Computed values

compound & symmetry & theory & remark & result \\
\hline
Sr5Bi2OS & P4/mmm & r2SCAN shifted to the HSE06 gap + spin-orbit coupling & - & refractive index at 589 nm (E ⊥ c) 3.00; refractive index at 589 nm for light polarized along c 3.05 \\
kingstonite (Rh$_{3}$S$_{4}$) & - & r2SCAN meta-GGA & - & ω$_{p}$ 1.43 eV; RMS Fermi velocity 2.46 ×10⁵ m/s; product of electrical resistivity ρ and carrier mean free path λ 64.9 ×10⁻¹⁶ Ω m²; minimum unscreened plasma frequency 1.11 eV; maximum plasma energy ħω_p 1.68 eV; ρλ along the most favorable axis 48.9 ×10⁻¹⁶ Ω m² \\
monoclinic PdGa$_{2}$Br$_{8}$ & C2/m, monoclinic & r2SCAN+rVV10 & - & centre of gravity of the occupied Br 4p states with respect to the top of the valence band -1.94 eV \\
cubic MgNiIrAl & F-43m, cubic & r2SCAN meta-GGA & - & ε$_{1}$ at 633 nm -8.0; ε$_{2}$ at 633 nm 15 \\
Cd3Se2S & Cc & r2SCAN + spin-orbit coupling & - & Δ$_{SO}$ 0.26 eV; SOC-induced valence-band spin splitting 0.00 meV; conduction-band spin splitting 0.00 meV \\
hexagonal Sc$_{6}$FeGe$_{2}$ & P-62m, hexagonal & r2SCAN meta-GGA & metallic, and in good metals electrons carry most of the heat & B/G ratio 1.55; longitudinal speed of sound 5.89 km/s; shear wave velocity 3.47 km/s; Debye-averaged speed of sound 3.84 km/s; Debye temp. 419 K; minimum lattice contribution to the thermal conductivity 0.96 W/(m·K) \\
tetragonal MgTi$_{4}$Ru$_{5}$ & P4/mmm, tetragonal & r2SCAN meta-GGA & - & formation energy from the elements -0.7 eV per atom \\
orthorhombic ScTiCo$_{2}$Sb$_{2}$ & Pmn2$_{1}$, orthorhombic & r2SCAN meta-GGA & - & shear modulus μ 62.6 GPa; modulus of elasticity in tension 162 GPa; transverse contraction ratio 0.29; density 7.11 g/cc; inverse volume compressibility 129 GPa; elastic anisotropy index Aᵁ 0.23 \\